DFT results

Calculations on a Ga atom (with a share of the trapped electrons; neighbours O at 1.86, 1.90 and 1.99 Å; nearest metal Ga at 2.41 Å; 3.02 Å from the defect) at interstitial H (charge -1; as a hydroxyl; nearest metals Ga at 2.6 Å, Ga at 2.7 Å, Ga at 2.8 Å, Ga at 2.9 Å and Ga at 3.0 Å) in amorphous In-Ga-O with In:Ga = 1:5 with r2SCAN ΔSCF (remark: not checked against measurements; a learned potential made the glass; metals trap two of the electrons, and in HSE06 such forms are almost never as stable as charge +1; includes a lasting rearrangement of the glass; without the cell's charged background, about 0.2 eV higher per unit of positive charge) yield a Ga 2p core-level shift (CLS) from the mean Ga binding energy in the pristine film of -0.56 eV. Calculations on a Ga atom (neighbours O at 1.83, 1.84 and 1.95 Å; H at 1.52 Å; nearest metal In at 3.11 Å; 1.52 Å from the defect) at an O vacancy holding two H (charge 0; as two H on metals; the missing O was bonded to 2 In and 2 Ga; nearest metals Ga at 2.2 Å, In at 2.3 Å, In at 2.4 Å, Ga at 2.5 Å and In at 3.4 Å) in amorphous mixed oxide of indium, gallium and zinc in the atomic proportions 2:3:1 with r2SCAN ΔSCF (remark: not checked against measurements; a learned potential made the glass) yield a Ga 2p core-level shift (CLS) from the mean Ga binding energy in the pristine film of -0.07 eV. Calculations on Ga$_{\mathrm{Hf}}$-Ta$_{\mathrm{Hf}}$ in ordered Hf$_{0.5}$Zr$_{0.5}$O$_{2}$ [Pc] (polar orthorhombic phase, Hf and Zr in alternate (001) planes, charge 0, atom: Ga with 6 O at 1.94 to 2.26 Å, part of the defect) with r2SCAN ΔSCF (remark: such values missed their lab check, which had only other elements) yield a Ga 2p XPS chemical shift vs. Ga on the Hf site (q = -1) of 0.07 eV, an initial-state component of the Ga 2p XPS chemical shift, referenced to gallium substituting for hafnium in the -1 charge state of 0.07 eV and a final-state contribution to the Ga 2p core-level shift relative to Ga on the Hf site in charge state -1 of 0.00 eV. Calculations on a Ga atom (neighbours O at 1.86, 1.87, 1.90, 1.91 and 2.22 Å; nearest metal Ga at 2.86 Å; 3.27 Å from the defect) at an O vacancy (charge +2; the missing O was bonded to 3 Ga; nearest metals Ga at 1.8 Å, Ga at 2.1 Å, Ga at 2.4 Å, Ga at 2.8 Å and Ga at 3.3 Å) in amorphous Ga$_{2}$O$_{3}$ (a-Ga$_{2}$O$_{3}$) with HSE06 ΔSCF on r2SCAN geometries (remark: not checked against measurements; a learned potential made the glass; the structure isn't a minimum in HSE06; includes a lasting rearrangement of the glass; without the cell's charged background, about 0.2 eV higher per unit of positive charge) yield a Ga 2p core-level shift (CLS) from the mean Ga binding energy in the pristine film of 0.39 eV. Calculations on a Ga atom (with a share of the trapped electrons; neighbours O at 1.87, 1.89 and 1.91 Å; nearest metal Ga at 2.42 Å; 1.61 Å from the defect) at an O vacancy holding one H (charge -1; as H on metal; the missing O was bonded to 2 Ga and 1 Zn; nearest metals Ga at 1.6 Å, Ga at 1.6 Å, Zn at 2.3 Å, Ga at 2.9 Å and Ga at 3.1 Å) in amorphous Ga-Zn-O with Ga:Zn = 5:1 with LAK ΔSCF on r2SCAN geometries (remark: not checked against measurements; a learned potential made the glass; metals trap two of the electrons; without the cell's charged background, about 0.2 eV higher per unit of positive charge) yield a Ga 2p core-level shift (CLS) from the mean Ga binding energy in the pristine film of -0.68 eV. With HSE06 ΔSCF on r2SCAN geometries, we obtain for a Ga atom (neighbours O at 1.81, 1.85, 1.86 and 1.87 Å; nearest metal In at 3.11 Å) in amorphous In-Ga-Zn oxide (In:Ga:Zn = 10:1:1) (defect-free, quenched sample 5) (remark: not checked against measurements; a learned potential made the glass) a Ga 2p core-level shift (CLS) from the mean Ga binding energy in the pristine film of 0.07 eV. With LAK ΔSCF on r2SCAN geometries, we obtain for a Ga atom (neighbours O at 1.82, 1.85, 2.09 and 2.10 Å; H at 1.55 Å; nearest metal In at 3.20 Å; 1.55 Å from the defect) at an O vacancy holding one H (charge -1; as H on metal; the missing O was bonded to 1 In and 2 Ga; nearest metals Ga at 1.7 Å, Ga at 1.9 Å, In at 1.9 Å, In at 3.2 Å and In at 3.3 Å) in amorphous In-Ga oxide (In:Ga = 2:1) (remark: not checked against measurements; a learned potential made the glass; it may ionize in a larger cell; metals trap two of the electrons, and in HSE06 such forms are almost never as stable as charge +1; without the cell's charged background, about 0.2 eV higher per unit of positive charge) a Ga 2p core-level shift (CLS) from the mean Ga binding energy in the pristine film of -0.40 eV. Calculations on a Ga atom (with a share of the trapped electrons; neighbours O at 1.84, 1.89 and 1.94 Å; nearest metal In at 2.74 Å; 1.8 Å from the defect) at an O vacancy (charge 0; the missing O was bonded to 2 In and 1 Ga; nearest metals In at 1.8 Å, Ga at 1.8 Å, In at 2.5 Å, Ga at 3.6 Å and Ga at 3.6 Å) in amorphous In-Ga-O with In:Ga = 1:2 with r2SCAN ΔSCF (remark: not checked against measurements; a learned potential made the glass) yield a Ga 2p core-level shift (CLS) from the mean Ga binding energy in the pristine film of -0.49 eV. With HSE06 ΔSCF on r2SCAN geometries, we obtain for a Ga atom (neighbours O at 1.86, 1.90, 1.94, 2.05 and 2.07 Å; nearest metal Ga at 2.77 Å; 2.53 Å from the defect) at interstitial H (charge +1; as a hydroxyl; nearest metals Ga at 2.5 Å, In at 2.6 Å, In at 2.7 Å, Ga at 2.9 Å and Zn at 3.0 Å) in amorphous mixed oxide of indium, gallium and zinc in the atomic proportions 1:1:2 (remark: not checked against measurements; a learned potential made the glass; without the cell's charged background, about 0.2 eV higher per unit of positive charge) a Ga 2p core-level shift (CLS) from the mean Ga binding energy in the pristine film of 0.32 eV. Calculations on a Ga atom (with a share of the trapped electrons; neighbours O at 1.85, 1.87 and 1.96 Å; nearest metal Ga at 2.42 Å; 1.59 Å from the defect) at an O vacancy holding one H (charge -1; as H on metal; the missing O was bonded to 3 Ga; nearest metals Ga at 1.6 Å, Ga at 1.7 Å, Ga at 2.1 Å, Ga at 3.4 Å and Ga at 3.5 Å) in amorphous mixed oxide of indium, gallium and zinc in the atomic proportions 1:4:1 with HSE06 ΔSCF on r2SCAN geometries (remark: not checked against measurements; a learned potential made the glass; metals trap two of the electrons, and in HSE06 such forms are almost never as stable as charge +1; without the cell's charged background, about 0.2 eV higher per unit of positive charge) yield a Ga 2p core-level shift (CLS) from the mean Ga binding energy in the pristine film of -0.82 eV. Calculations on a Ga atom (bonded to 3 O at 1.86 to 1.91 Å and 1 N at 1.87 Å; bonded to the added N; 2.6 Å into the amorphous InGaZnO4 from the interface) at an O vacancy with added N (charge -1; 1.3 Å into the amorphous InGaZnO4 from the interface) in a stack of amorphous SiO$_{2}$ film on amorphous InGaZnO$_{4}$ with PBEsol ΔSCF on HSE06 geometries (remark: atoms' shifts narrowly missed their lab check; one small model of the interface) yield a defect-induced shift in the Ga 2p binding energy of the same atom of -0.53 eV, a ΔE$_{B}$^initial(Ga 2p) vs. the same atom without the defect of -0.33 eV and a final-state relaxation contribution to the Ga 2p BE shift vs. the same atom with no defect of -0.20 eV. Calculations on a Ga atom (bonded to 3 N at 1.89 to 1.90 Å; 2.1 Å from the defect's centre; 0.9 Å into the GaN from the interface at the Ga face (0001) of GaN) at an N vacancy with added H (charge +2; 1.4 Å into the GaN from the interface at the Ga face (0001) of GaN) in a stack of epitaxial Al$_{0.25}$Ga$_{0.75}$N on GaN(0001) with no misfit strain relaxation with HSE06 ΔSCF (remark: atoms' shifts narrowly missed their lab check; one small model of the interface; the alloy is an ordered stand-in; the passivant doesn't stay bonded at the defect) yield a ΔBE(Ga 2p) vs. the interior average of defect-free GaN of 1.49 eV.